crystal	case	theory	remark	result
SiO<sub>2</sub> on polar 4H-SiC surfaces	C atom (bonded to 4 Si at 1.75 to 1.88 Å; 2.5 Å from the defect's centre; 1.6 Å into the 4H-SiC from the interface at the Si face (0001) of 4H-SiC) at a C dangling bond (backed by three Si, a C adatom over a second-layer C) with N in place of the C (charge 0; 0.3 Å into the amorphous SiO2 from the interface at the Si face (0001) of 4H-SiC) in a stack	r²SCAN ΔSCF on HSE06 geometries	atoms' shifts narrowly missed their lab check; one small model of the interface; atoms move off their sites	core-level C 1s binding-energy shift (relative to the same atom without the defect) 1.09 eV
α-cristobalite SiO<sub>2</sub>(101) with a single-silanol surface concentration of 4.9 × 10¹⁴ cm⁻²	reaction O-H* + [Cu(iPr-amd)]2 → O-Cu2(iPr-amd)* + HiPr-amd (first ligand exchange; iPr-amd = N,N'-diisopropylacetamidinato), periodic cell with a 1.63 nm² cross section	rev-vdW-DF2//r²SCAN+rVV10	not checked against measurements	adsorption energy before reaction (negative if bound) -1.54 eV; reaction energy (from the separated reactants to the separated products) 0.14 eV; reaction energy (from the separated reactants to the separated products, at the best site found) 0.07 eV; reaction energy (from the separated reactants to the adsorbed products, before desorption) -1.14 eV; desorption energy of the gaseous product 1.28 eV
interstitial O near the a-Al<sub>2</sub>O<sub>3</sub>/a-In<sub>3</sub>GaZn<sub>2</sub>O<sub>8</sub> interface	z = 5.6 Å into a-Al<sub>2</sub>O<sub>3</sub> (z = 0 at interface 1), bonding neighbors: q = 0, 1 Al + 1 O, and q = -2, 3 Al	DFT-r2SCAN	one site in one model; the defect moves or rebonds away from this site; its depth differs with its charge; the same calculation in HSE06 missed its lab check	effective correlation energy U (charge -1) 0.11 eV
chromium at the coincidence-lattice interface of copper (111) with the nitrogen-terminated (0001) face of WC-type TaN	1 solute per 0.66 nm², 4:3 surface unit cell match, twist angle 30°, TaN strain -0.6% and -0.6%	DFT-PBEsol	not checked against measurements; an idealized interface, with no sites tried inside the TaN; the two sides sheared, so it depends on the coverage	segregation energy from a substitutional site in bulk Cu (negative if bound) (most stable site) -1.56 eV
alpha-Al<sub>2</sub>O<sub>3</sub>	substitutional iridium impurity at the aluminum site, charge +1, spin 1/2, about C3 symmetry, nucleus: Al with 6 O at 1.83 to 2.01 Å, 2.85 Å from the atom with the most spin, mean of 3 alike	DFT-HSE06	the isotropic part lacks core polarization	principal ²⁷Al hyperfine value (smallest in size) 4.78 MHz; principal ²⁷Al hyperfine value (middle in size) 4.90 MHz; principal ²⁷Al hyperfine value (largest in size) 7.54 MHz
amorphous In-Ga-Zn oxide (In:Ga:Zn = 1:4:1)	O atom (bonded to 1 In and 2 Ga at 1.82 to 2.14 Å), defect-free, quenched sample 3	HSE06 on r²SCAN geometries	such values missed their lab check; a learned potential made the glass	quadrupole coupling C_Q of ¹⁷O 5.69 MHz
reaction Al(Me-amd)Cl* → AlCl* + Me-amd* on Al-terminated Ni2Al3(10-11)	Me-amd: N,N'-dimethylacetamidinate	r²SCAN+rVV10//rev-vdW-DF2	this method puts whole depositions too far uphill	reaction energy (each species adsorbed separately) 0.09 eV
amorphous In-Ga-Zn oxide (In:Ga:Zn = 1:2:1)	In atom (bonded to 5 O; 3.58 Å from the defect) at an O vacancy (charge 0; the missing O was bonded to 1 In and 2 Ga; nearest metals Ga at 1.5 Å, Ga at 1.6 Å, In at 2.3 Å, Zn at 2.9 Å and Zn at 2.9 Å)	DFT-r2SCAN	such values missed their lab check, which had only other elements; a learned potential made the glass	quadrupole coupling C_Q of ¹¹⁵In 278 MHz; field-gradient asymmetry η 0.79